Calculated properties

Task: estimate the DFT-r2SCAN result for the calcium magnesium gallium nitride Ca$_{2}$MgGaN$_{3}$ [No. 8].
Answer: formation energy -0.93 eV/atom

Task: estimate the r2SCAN+rVV10 result for the cesium mercury selenide Cs$_{2}$Hg$_{3}$Se$_{4}$ [No. 72].
Answer: effective mass of electrons 0.24 m_0

Q: What does DFT-r2SCAN give for CdGa2I8 [P-3]?
A: The largest principal effective mass of holes is 18.88 m_0, the separation ΔE between the top valence band and the next lower band at the hole band edge is 0.46 eV, the closest approach in energy of the next band to the lowest conduction band in the vicinity of the CBM is 0.88 eV, the minimum splitting between the top two valence bands near the VBM is 0.20 eV and the average intralayer effective mass of electrons at the r²SCAN level is 0.30 m_0.

Q: What does DFT-PBEsol give for intermetallic Sc$_{2}$Ir$_{3}$AuZn$_{2}$ [No. 123]?
A: The ρ$_{ph}$(300 K) along the most conductive axis is 7.20 μΩ-cm, the resistivity anisotropy ρ$_{max}$/ρ$_{min}$ is 1.28, the ρ$_{ph}$(77 K) from Ziman's resistivity formula is 1.61 μΩ-cm, the phonon-limited TCR at 300 K is 0.35 % per K, the τ$_{Drude}$(300 K) is 27.9 fs and the unscreened plasma energy ħω_p calculated with the PBEsol functional is 4.57 eV.

Task: estimate the DFT-r2SCAN result for Li2Pt [P6/mmm].
Answer: solar-weighted absorptance of a planar surface 43 %, localized surface plasmon resonance quality factor −ε$_{1}$/ε$_{2}$ at 633 nm 0.00, 633 nm reflectivity 52 %, visible light transmittance of a film 10 nm thick 29 %, ΔR between polarizations at 633 nm 40 points and ratio of the two largest principal plasma energies (smaller/larger) 0.45

Task: estimate the r2SCAN+rVV10 result for the thallium barium sulfide Tl$_{2}$BaS$_{2}$ [No. 166].
Answer: ρ 6.56 g/cc, E$_{hull}$ (compound itself excluded from the hull) 4 meV per atom and energy of cohesion 3.84 eV/atom

Task: estimate the DFT-HSE06 result for As$_{2}$KSbSn [No. 160].
Answer: magnetization M 0.00 Bohr magnetons per atom

Q: What does r2SCAN+rVV10 with independent particles and HSE06's gap, at 589 nm give for the scandium molybdenum oxide Sc$_{2}$MoO$_{6}$ [No. 149]?
A: The birefringence at 589 nm (if below the direct band gap) is 0.069 and the refractive index n at 589 nm (below the direct band gap) is 2.47.

Q: What does DFT-HSE06 give for the sodium palladium fluoride Na$_{2}$PdF$_{4}$ [No. 14]?
A: The theoretical direct gap E$_{g}$^dir is 3.55 eV.

Task: estimate the a calculation of effective masses (r2SCAN on HSE06's structure, without spin-orbit coupling) result for MgInPS [Pmn21] (remark: or more).
Answer: largest principal effective mass of holes 50 m_0

Task: estimate the r2SCAN+U result for LiVPO4 [Pnma].
Answer: magnetization M 0.00 Bohr magnetons per atom

Q: What does r2SCAN+rVV10 give for intermetallic Sr$_{5}$Tl$_{3}$ [No. 140]?
A: The atomic volume is 38.5 Å3/atom.

Q: What does r2SCAN+rVV10 give for BrF$_{2}$Rb [No. 166]?
A: The atomic volume is 20.0 Å3/atom.

Q: What does linear response in r2SCAN give for Tc2RuC [P-3m1]?
A: The λ$_{e}$-ph is 0.51.

Q: What does r2SCAN+D4 give for AlBr$_{3}$Cl$_{4}$Te [No. 147]?
A: The NQR transition frequency ν(⁷⁹Br) is 237.9 MHz.

Task: estimate the the Bethe-Salpeter equation for an X-ray absorption spectrum (on r2SCAN's bands) result for BF$_{6}$HRb$_{2}$ [No. 160].
Answer: BSE absorption cross-section at the first B K-edge peak 17.804 Mb